Computed values

Q: What does r2SCAN give for the 15 O atoms (those within 4 Å of the defect) at an O vacancy holding one H (charge +1; as H on metal; the missing O was bonded to 3 In; nearest metals In at 2.1 Å, In at 2.1 Å, In at 2.1 Å, Ga at 3.5 Å and In at 3.8 Å) in amorphous In-Ga-Zn oxide (In:Ga:Zn = 3:1:1) (remark: not checked against measurements; a learned potential made the glass; without the cell's charged background, about 0.2 eV higher per unit of positive charge)?
A: The mean O 1s binding energy shift in the initial-state approximation, relative to the same atoms without the defect is 0.07 eV.

Q: What does r2SCAN give for the 13 O atoms (those within 4 Å of the defect) at an O vacancy holding one H (charge -1; as H on metal; the missing O was bonded to 1 Ga and 2 Zn; nearest metals Zn at 1.9 Å, Ga at 2.0 Å, Zn at 2.1 Å, Ga at 2.6 Å and Zn at 2.9 Å) in amorphous InGaZnO4 (remark: not checked against measurements; a learned potential made the glass; metals trap two of the electrons, and in HSE06 such forms are almost never as stable as charge +1; includes a lasting rearrangement of the glass; without the cell's charged background, about 0.2 eV higher per unit of positive charge)?
A: The mean O 1s binding energy shift in the initial-state approximation, relative to the same atoms without the defect is 0.03 eV.

Q: What does r2SCAN give for the 11 non-hydroxyl O atoms (those within 4 Å of the defect) at interstitial H (charge +1; as a hydroxyl; nearest metals Ga at 2.4 Å, Zn at 2.7 Å, In at 2.7 Å, Ga at 2.8 Å and In at 3.0 Å) in amorphous indium gallium zinc oxide with an atomic ratio of In:Ga:Zn = 1:2:1 (remark: not checked against measurements; a learned potential made the glass; without the cell's charged background, about 0.2 eV higher per unit of positive charge)?
A: The mean O 1s binding energy shift in the initial-state approximation, relative to the same atoms without the defect is 0.15 eV.

Q: What does r2SCAN give for the 13 O atoms (those within 4 Å of the defect) at an O vacancy (charge 0; the missing O was bonded to 4 In; nearest metals In at 1.7 Å, In at 1.9 Å, In at 2.4 Å, In at 2.7 Å and In at 3.6 Å) in amorphous indium gallium zinc oxide with an atomic ratio of In:Ga:Zn = 2:1:1 (remark: not checked against measurements; a learned potential made the glass)?
A: The mean O 1s binding energy shift in the initial-state approximation, relative to the same atoms without the defect is 0.07 eV.

Task: estimate the r2SCAN result for the 14 non-hydroxyl O atoms (those within 4 Å of the defect) at interstitial H (charge +1; as a hydroxyl; nearest metals Ga at 2.3 Å, Zn at 2.3 Å, Ga at 2.4 Å, Ga at 2.6 Å and Zn at 2.8 Å) in amorphous Ga-Zn oxide (Ga:Zn = 1:1) (remark: not checked against measurements; a learned potential made the glass; without the cell's charged background, about 0.2 eV higher per unit of positive charge).
Answer: mean O 1s binding energy shift in the initial-state approximation, relative to the same atoms without the defect 0.20 eV

Task: estimate the r2SCAN result for the 13 O atoms (those within 4 Å of the defect) at interstitial H (charge -1; as H on metal; nearest metals In at 1.8 Å, In at 1.9 Å, Zn at 2.2 Å, Zn at 2.9 Å and Zn at 3.2 Å) in amorphous indium gallium zinc oxide with an atomic ratio of In:Ga:Zn = 1:1:2 (remark: not checked against measurements; a learned potential made the glass; usually not the lowest form at this charge; includes a lasting rearrangement of the glass; without the cell's charged background, about 0.2 eV higher per unit of positive charge).
Answer: mean O 1s binding energy shift in the initial-state approximation, relative to the same atoms without the defect -0.03 eV

Q: What does r2SCAN give for the 12 O atoms (those within 4 Å of the defect) at an O vacancy holding one H (charge +1; as H on metal; the missing O was bonded to 1 In and 2 Ga; nearest metals Ga at 1.8 Å, In at 2.1 Å, Ga at 2.8 Å, Ga at 3.2 Å and Ga at 3.2 Å) in amorphous indium gallium zinc oxide with an atomic ratio of In:Ga:Zn = 1:3:2 (remark: not checked against measurements; a learned potential made the glass; without the cell's charged background, about 0.2 eV higher per unit of positive charge)?
A: The mean O 1s binding energy shift in the initial-state approximation, relative to the same atoms without the defect is -0.08 eV.

Q: What does r2SCAN give for the 12 non-hydroxyl O atoms (those within 4 Å of the defect) at interstitial H (charge -1; as a hydroxyl; nearest metals Ga at 2.5 Å, In at 2.5 Å, Ga at 2.6 Å, Ga at 3.0 Å and Ga at 3.0 Å) in amorphous In-Ga-Zn oxide (In:Ga:Zn = 2:3:1) (remark: not checked against measurements; a learned potential made the glass; it may ionize in a larger cell; metals trap two of the electrons, and in HSE06 such forms are almost never as stable as charge +1; without the cell's charged background, about 0.2 eV higher per unit of positive charge)?
A: The mean O 1s binding energy shift in the initial-state approximation, relative to the same atoms without the defect is -0.10 eV.

Q: What does r2SCAN give for the 12 O atoms (those within 4 Å of the defect) at an O vacancy holding one H (charge -1; as H on metal; the missing O was bonded to 2 In, 1 Ga and 1 Zn; nearest metals In at 2.1 Å, Zn at 2.1 Å, Ga at 2.1 Å, In at 2.2 Å and Zn at 3.3 Å) in amorphous indium gallium zinc oxide with an atomic ratio of In:Ga:Zn = 2:1:3 (remark: not checked against measurements; a learned potential made the glass; metals trap two of the electrons, and in HSE06 such forms are almost never as stable as charge +1; includes a lasting rearrangement of the glass; without the cell's charged background, about 0.2 eV higher per unit of positive charge)?
A: The mean O 1s binding energy shift in the initial-state approximation, relative to the same atoms without the defect is -0.02 eV.

Q: What does r2SCAN give for the 13 non-hydroxyl O atoms (those within 4 Å of the defect) at interstitial H (charge -1; as a hydroxyl; nearest metals Zn at 2.3 Å, Zn at 2.4 Å, In at 2.5 Å, In at 2.7 Å and In at 3.3 Å) in amorphous In-Ga-Zn oxide (In:Ga:Zn = 2:1:2) (remark: not checked against measurements; a learned potential made the glass; metals trap two of the electrons, and in HSE06 such forms are almost never as stable as charge +1; includes a lasting rearrangement of the glass; without the cell's charged background, about 0.2 eV higher per unit of positive charge)?
A: The mean O 1s binding energy shift in the initial-state approximation, relative to the same atoms without the defect is -0.08 eV.

Q: What does r2SCAN give for the 8 non-hydroxyl O atoms (those within 4 Å of the defect) at interstitial H (charge -1; as a hydroxyl; nearest metals In at 2.6 Å, Zn at 2.6 Å, In at 2.7 Å, Zn at 2.7 Å and In at 2.8 Å) in amorphous indium gallium zinc oxide with an atomic ratio of In:Ga:Zn = 5:1:6 (remark: not checked against measurements; a learned potential made the glass; the structure isn't a minimum in HSE06; it may ionize in a larger cell; metals trap two of the electrons, and in HSE06 such forms are almost never as stable as charge +1; without the cell's charged background, about 0.2 eV higher per unit of positive charge)?
A: The mean O 1s binding energy shift in the initial-state approximation, relative to the same atoms without the defect is -0.02 eV.